First-principles data

r²SCAN + spin-orbit coupling predicts that holes in Ba6Te2Se3S [C2/m] has a thermoelectric power at 300 K and a carrier density of 1e+18 cm⁻³ of 462 uV/K, a thermoelectric power at 300 K and a carrier density of 1e+19 cm⁻³ of 271 uV/K, a thermoelectric power at 300 K and a carrier density of 1e+20 cm⁻³ of 123 uV/K and a thermoelectric power at 300 K and a carrier density of 1e+21 cm⁻³ of 46 uV/K. r²SCAN+U and HSE06 gives SrNi2(AsO4)2 [R-3] a static dielectric constant κ of 14.9. DFT (r2SCAN) gives PbTcO3 [Fd-3m] a Pb RMS displacement per axis at 298 K of 0.116 Å, a Tc RMS displacement per axis at 298 K of 0.055 Å and an O RMS displacement per axis at 298 K of 0.080 Å. r²SCAN + spin-orbit coupling gives positive charge carriers (holes) in CaTi(BO3)2 [R-3] a thermoelectric power at 900 K and a carrier density of 1e+18 cm⁻³ of 827 uV/K, a thermoelectric power at 900 K and a carrier density of 1e+19 cm⁻³ of 629 uV/K, a thermoelectric power at 900 K and a carrier density of 1e+20 cm⁻³ of 431 uV/K and a thermoelectric power at 900 K and a carrier density of 1e+21 cm⁻³ of 234 uV/K. hybrid DFT (HSE06) predicts that La4MgTi3O12 [P-1] has a high-frequency relative permittivity of 4.94, a real part of the refractive index of 2.22, a Δn of 0.064, a sub-gap reflectivity R of 0.144 and an electronic contribution to the polarizability of 33.7 Å³ per formula unit. DFT (r2SCAN) predicts that Cd(BH4)2 [P42nm] has a B–H nearest-neighbor distance of 1.20 Å and a Cd–H nearest-neighbor distance of 2.06 Å. r²SCAN + spin-orbit coupling gives covellite CuS [P63/mmc] (remark: The undoped crystal's own electrons and holes change the coefficient by 10 μV/K or more up to 10²¹ per cm³ at 300 K, up to 10²¹ at 600 K and up to 10²¹ at 900 K, and the second set's often at heavier doping and lower temperature too. Those values hang on the overlap, and on giving electrons and holes the same relaxation time. r2SCAN can close a real gap. HSE06 gives these bands no gap) a thermopower of the undoped material at 300 K assuming DOS-proportional scattering of 2 uV/K, a thermopower of the undoped material at 600 K assuming DOS-proportional scattering of 3 uV/K and a thermopower of the undoped material at 900 K assuming DOS-proportional scattering of 5 uV/K. DFT (r2SCAN) gives V8C7 [P4332] an average V vibrational frequency ωav of 294 cm⁻¹ and an average C vibrational frequency ωav of 632 cm⁻¹.